Computed values

Formula	System	Functional	Remark	Result
amorphous SiOₓ with x = 1.75 (modelled as Si40O70)	one NH3 molecule, at one cell's bottleneck, in a ring of 8 Si and 8 O atoms, centred 2.12 Å from the nearest atom of the undisturbed glass, closest contact H to O 2.26 Å	transition-state theory on r2SCAN+rVV10	not checked against measurements; the glass is a bond-switching model; uncertain by an order of magnitude or more; a real film may be far more permeable	log10 of the permeability in mol/(m s Pa) (that cell's, dilute gas, 200 °C) -22.9; log10 of the permeability in mol/(m s Pa) (that cell's, dilute gas, 400 °C) -20.6; log10 of the permeability in mol/(m s Pa) (that cell's, dilute gas, 900 °C) -18.2
amorphous TiSi2O6 network	one CO2 molecule	transition-state theory on r2SCAN on r2SCAN+rVV10 geometries	not checked against measurements; a learned potential made the glass; for the intact gas, which may also react with the glass; uncertain by an order of magnitude or more; a real film may be far more permeable; in some cells counted from a lower form of the glass	log10 of the permeability in mol/(m s Pa) (dilute gas, 200 °C, median over 5 cells) -29.5; log10 of the permeability in mol/(m s Pa) (dilute gas, 400 °C, median over 5 cells) -25.5; log10 of the permeability in mol/(m s Pa) (dilute gas, 900 °C, median over 5 cells) -21.3
amorphous fluorinated silicon oxide (SiOF) with 7 at.% fluorine (simulation cell Si36F8O68)	one NH3 molecule, at one cell's bottleneck, in a ring of 10 Si and 10 O atoms, centred 2.28 Å from the nearest atom of the undisturbed glass, closest contact H to O 2.07 Å	transition-state theory on r2SCAN+rVV10	not checked against measurements; the glass is a bond-switching model; uncertain by an order of magnitude or more; a real film may be far more permeable	log10 of the permeability in mol/(m s Pa) (that cell's, dilute gas, 200 °C) -17.1; log10 of the permeability in mol/(m s Pa) (that cell's, dilute gas, 400 °C) -16.4; log10 of the permeability in mol/(m s Pa) (that cell's, dilute gas, 900 °C) -15.6
amorphous GeSe2 network	one NH3 molecule	transition-state theory on rev-vdW-DF2 on r2SCAN+rVV10 geometries	not checked against measurements; a learned potential made the glass; may hold only below about 10^2 Pa; uncertain by an order of magnitude or more; a real film may be far more permeable; in some cells a lower path may be missing, or the top is approximate, as no saddle converged, or one of the path's saddles is unconfirmed, so the barrier may be too low	log10 of the permeability in mol/(m s Pa) (dilute gas, 25 °C, median over 5 cells) -19.7
amorphous GeS2 network	one HF molecule, at one cell's bottleneck, centred 2.37 Å from the nearest atom of the undisturbed glass, closest contact H to S 2.02 Å	transition-state theory on r2SCAN+rVV10	not checked against measurements; a learned potential made the glass; may hold only below about 10^4 Pa; uncertain by an order of magnitude or more; a real film may be far more permeable	log10 of the permeability in mol/(m s Pa) (that cell's, dilute gas, 25 °C) -13.5